In3Ga3S2Se4 (space group Cm, no. 8), -3% uniaxial strain along [100], other dimensions held
functional: LDA
theoretical minimum direct energy gap: 0.388 eV

CuZn2ScSe4 (space group I-42m, no. 121), -2% biaxial strain in the (001) plane
functional: PBEsol
theoretical minimum direct energy gap: 1.487 eV

lithium hydride (LiH) (space group Fm-3m, no. 225)
functional: GW (G0W0 from PBE)
theoretical minimum direct energy gap: 4.814 eV

GeSiO4 (space group C2/m, no. 12), at 1.5 GPa
functional: HSE06@PBE
theoretical minimum direct energy gap: 5.031 eV